DFT results

Q: What does r2SCAN give for hexagonal NdRh3Si2 (P6/mmm, no. 191)?
A: The CIELAB lightness is 83, the color coordinate a* is -5, the color parameter b* is 19 and the metric chroma C*ab is 19.

Task: estimate the r2SCAN result for tetragonal YNb2Si2 (I4/mmm, no. 139).
Answer: CIELAB lightness 78, color coordinate a* 0.00, color parameter b* 2 and metric chroma C*ab 2

Task: estimate the r2SCAN result for tetragonal ScZr2Pt9 (P4/mmm, no. 123).
Answer: CIELAB lightness 80, color coordinate a* 2, color parameter b* -4 and metric chroma C*ab 5

Task: estimate the r²SCAN+rVV10 result for LaSe3 (Cmcm).
Answer: CIELAB lightness 83, color coordinate a* -4, color parameter b* 26 and metric chroma C*ab 26